{"compound": "hexagonal vanadium(IV) selenide (VSe2)", "space_group": "No. 194", "method": "rVV10", "lattice constant a [Å]": 3.396, "lattice constant c [Å]": 25.03}